wurtzite GaN (space group P6_3mc, #186), Ru substitutional on Ga, charge -1, spin 2, about Cs symmetry, nucleus: Ga with 4 N at 1.90 to 1.96 Å, 3.24 Å from the atom with the most spin, mean of 2 alike
functional: DD-PBE0 on HSE06 geometries
remark: the ground state is unsure; the isotropic part lacks core polarization
isotropic hf interaction constant a of ⁶⁹Ga: 3.99 MHz
anisotropic part (A∥ − a_iso)/2 of the ⁶⁹Ga hyperfine interaction: -0.57 MHz

zinc-blende GaP, N substitutional on P neighboring a Ga vacancy, charge -2, spin 1/2, about C1 symmetry, nucleus: Ga with 4 P at 2.37 to 2.41 Å, 5.58 Å from the atom with the most spin
functional: DD-PBE0 on HSE06 geometries
remark: the isotropic part lacks core polarization
isotropic hf interaction constant a of ⁶⁹Ga: 41.3 MHz
anisotropic part (A∥ − a_iso)/2 of the ⁶⁹Ga hyperfine interaction: 8.54 MHz

ZB GaAs, S substitutional on As neighboring a Ga vacancy, charge 0, spin 1, about Cs symmetry, nucleus: Ga with 4 As at 2.46 to 2.48 Å, 4.5 Å from the atom with the most spin, mean of 2 alike
functional: r2SCAN on HSE06 geometries
remark: the ground state is unsure; the isotropic part lacks core polarization; in a test radical the isotropic part was over 25% off the all-electron value
isotropic hf interaction constant a of ⁶⁹Ga: 15.4 MHz
anisotropic part (A∥ − a_iso)/2 of the ⁶⁹Ga hyperfine interaction: 4.90 MHz

β-Ga2O3 (space group C2/m), Sb on Ga's site, charge +1, spin 1/2, on the Ga site with 6 O at a mean 2.00 Å, about Cs symmetry, nucleus: Ga with 4 O at 1.82 to 1.89 Å, 3.51 Å from the atom with the most spin, mean of 3 alike
functional: DD-PBE0 on HSE06 geometries
remark: this charge is never the stable one; the isotropic part lacks core polarization
isotropic hf interaction constant a of ⁶⁹Ga: 25.2 MHz
anisotropic part (A∥ − a_iso)/2 of the ⁶⁹Ga hyperfine interaction: 1.31 MHz

InGaZnO4 (space group P2/m, #10), W substitutional on In neighboring a Ga vacancy, Ga and Zn ordered in rows, charge -1, spin 1/2, on the In site with 6 O at a mean 2.19 Å, about C1 symmetry, nucleus: Ga with 5 O at 1.85 to 2.15 Å, 3.67 Å from the atom with the most spin
functional: PBEsol on HSE06 geometries
remark: sensitive to the k-mesh; the isotropic part lacks core polarization
isotropic hf interaction constant a of ⁶⁹Ga: 23.0 MHz
anisotropic part (A∥ − a_iso)/2 of the ⁶⁹Ga hyperfine interaction: 1.09 MHz